Simulation summary

1. Y6RhAg5 (Cmmm): r²SCAN Bader volume averaged over Y sites 16.7 Å³, Bader volume averaged over Rh sites 31.2 Å³, Bader volume averaged over Ag sites 29.2 Å³
2. Ba6Sr3Zn (P2_1/m): r²SCAN Bader volume averaged over Ba sites 55.5 Å³, Bader volume averaged over Sr sites 62.0 Å³, Bader volume averaged over Zn sites 53.7 Å³
3. Ag4TeCl2 (Cc): r2SCAN+rVV10 Bader volume averaged over Ag sites 20.0 Å³, Bader volume averaged over Te sites 31.3 Å³, Bader volume averaged over Cl sites 25.4 Å³
4. ZnGa2Sn (Cmcm): r²SCAN Bader volume averaged over Zn sites 16.7 Å³, Bader volume averaged over Ga sites 19.1 Å³, Bader volume averaged over Sn sites 24.6 Å³
5. Ti5CrFe4 (P4/mmm): r²SCAN Bader volume averaged over Ti sites 9.7 Å³, Bader volume averaged over Cr sites 16.5 Å³, Bader volume averaged over Fe sites 16.3 Å³
6. CaIrGaSn (C2/m): r²SCAN Bader volume averaged over Ca sites 13.9 Å³, Bader volume averaged over Ir sites 26.3 Å³, Bader volume averaged over Ga sites 18.9 Å³, Bader volume averaged over Sn sites 24.3 Å³
7. Hf2Zr7Rh2 (C2/m): r²SCAN Bader volume averaged over Hf sites 17.2 Å³, Bader volume averaged over Zr sites 22.2 Å³, Bader volume averaged over Rh sites 23.5 Å³
8. alpha-Cu3(AsO4)2 (P2_1/c): r2SCAN+U Bader volume averaged over Cu sites 10.1 Å³, Bader volume averaged over As sites 7.4 Å³, Bader volume averaged over O sites 12.9 Å³